First-principles data

Bi1 Sb1 Sn1 Te4, 2D slab, uniaxially strained in-plane by +3%, normal to a shortest lattice vector; LAK; calculated band gap 0.72 eV